Calculated properties

* pristine am-InGaZnO4 surface, surface Ga atom (bonded to 4 O, and to N of the adsorbate; 1.9 Å below the adsorbate-free surface's top heavy atom) beside intact adsorbed SiH(NMe2)3, areal coverage of 0.86 per square nanometer: HSE06 ΔSCF on r2SCAN+rVV10 geometries (remark: its lab check passed, but had no case like this; one small patch, and a learned potential made the glass; its calibration, in a metal, may not carry over; at best metastable, as a reacted form is lower; a bond of the surface opens) Ga 2p3/2 binding energy (referenced to the vacuum level of the adsorbate-free surface, calibrated to one measured line) 1123.07 eV